First-principles data

Calculations on Ca3Au2Sn [No. 123] with r2SCAN yield a mean Bader basin volume V_Bader of Ca of 14.2 Å³, a mean Bader basin volume V_Bader of Au of 33.8 Å³ and a mean Bader basin volume V_Bader of Sn of 39.5 Å³. With r2SCAN+rVV10, we obtain for KLaSiS4 [No. 11] a La quadrupolar coupling magnitude of 43.3 MHz, a La NQR frequency ν_NQR (highest line) of 8.31 MHz, a main component V_zz of the EFG tensor at Si of -1.16 ×10²¹ V/m² and a (V_xx − V_yy)/V_zz at the Si site of 0.48. Calculations on C16H14I2N2 [No. 14] with r2SCAN+rVV10 yield an average volume per atom of 11.6 Å^3/atom. Calculations on La2Fe14C [No. 136] with r2SCAN yield a distance between the nearest iron and carbon atoms of 2.03 angstrom, a minimum Fe–Fe interatomic distance of 2.42 angstrom, a distance between the nearest lanthanum and carbon atoms of 2.94 angstrom and a distance between the nearest lanthanum and iron atoms of 3.07 angstrom.